First-principles data

At the ωB97M-V//r2SCAN+rVV10 level, the reaction HfCl4 → HfCl4* (between the inhibitors) at a full inhibitor layer of pinacolborane (bound by HBpin + H* → BC6H12O2* + H2; 3.3 per nm²), less one molecule per cell, on amorphous HfO₂ with 6.7×10¹⁴ OH/cm² (1.19 nm² cell) (remark: not checked against measurements; one patch of a glass that a learned potential made; the top may be a constrained point on the way into the layer) shows an apparent barrier (transition state vs. separated reactants) of -0.78 eV and an ETS − EIS, with the adsorbed state as initial state (IS) of -0.12 eV.

At the r2SCAN+rVV10 level, the reaction Ni(dmap)2 → C10H23N2NiO2* + H* (by C-H scission; Ni(dmap)2 = bis(1-dimethylamino-2-propoxo)nickel) on bare Ru(0001) (1.57 nm² cell) (remark: this method missed its lab check on barriers) shows an apparent barrier (transition state vs. separated reactants) of -2.98 eV.

According to r2SCAN+rVV10, the reaction HfCp2Cl2 → C10H9Cl2Hf* + H* (by C-H scission; HfCp2Cl2 = dichlorobis(cyclopentadienyl)hafnium) at a full inhibitor layer of aniline (bound by aniline → C6H6N* + ½ H2; 2.7 per nm²) on clean W(110) (1.48 nm² cell) (remark: not checked against measurements) has an apparent barrier (transition state vs. separated reactants) of 0.75 eV, an ETS − EIS, with the adsorbed state as initial state (IS) of 1.67 eV, a ΔETS = ETS(with inhibitor) − ETS(without inhibitor), best site on each surface of 3.08 eV and a reaction energy with the products still adsorbed, referenced to the separated reactants of -0.33 eV.

At the rev-vdW-DF2//r2SCAN+rVV10 level, the reaction [C3H7O]* + Ru(tmm)(CO)3 → [C3H7O]Ru(tmm)(CO)2* + CO (Ru(tmm)(CO)3 = tricarbonyl(trimethylenemethane)ruthenium) at a full inhibitor layer of isopropanol (bound by iPrOH → C3H7O* + ½ H2; 5.0 per nm²) on clean TiN (100) facet (1.78 nm² cell) (remark: not checked against measurements; from a constrained structure, not a true saddle) shows an apparent barrier (transition state vs. separated reactants) of 5.85 eV.

According to r2SCAN+rVV10, the reaction [C8H17O3P]H* + Ru(EtCp)2 → [C8H17O3P]Ru(EtCp)* + EtCpH (Ru(EtCp)2 = bis(ethylcyclopentadienyl)ruthenium) at a full inhibitor layer of octylphosphonic acid (bound by OctPO3H2 → PC8H18O3* + ½ H2; 5.4 per nm²) on clean Cu(111) (1.48 nm² cell) (remark: not checked against measurements; from a constrained structure, not a true saddle) has an apparent barrier (transition state vs. separated reactants) of 11.24 eV and an ETS − EIS, with the adsorbed state as initial state (IS) of 11.73 eV.

According to optB88-vdW//r2SCAN+rVV10, the reaction O-H* + HfCl4 → O-HfCl3* + HCl at a full inhibitor layer of (dimethylamino)trimethylsilane (bound by SiMe3(NMe2) + H* → SiC3H9* + C2H7N; 2.5 per nm²), less one molecule per cell, on (101) face of α-cristobalite (SiO₂) bearing 4.9 single silanol groups per square nanometer (1.63 nm² cell) (remark: not checked against measurements; from a constrained structure, not a true saddle) has an apparent barrier (transition state vs. separated reactants) of -0.57 eV, an ETS − EIS, with the adsorbed state as initial state (IS) of 0.63 eV and a ΔETS = ETS(with inhibitor) − ETS(without inhibitor), best site on each surface of 0.23 eV.